First-principles data

* Ti2VO5 (C2/c): HSE calculated band gap Eg 0.93 eV
* Y2NiZn (P21/m): r2SCAN+rVV10 calculated band gap Eg 0.00 eV